Simulation summary

Crystal	Space group	Case	Method	Result
tetragonal WO3	P4/ncc	-3% uniaxial strain along [110]	PBEsol	axial stress under uniaxial loading (tensile positive) -7.819 GPa
BaAuInAs2	P3m1	+3% uniaxial strain along [0001]	MACE-MPA-0 (machine-learned potential)	strain energy Es 3.019 meV/atom; axial stress under uniaxial loading (tensile positive) 1.119 GPa
WMoO4	P-6m2	-	r2SCAN+D3(BJ)-ATM	hole conductivity effective mass (directional harmonic mean) 0.529 m0
AlGaMgO4	R3m	-	HSE06	calculated minimum vertical band gap 4.435 eV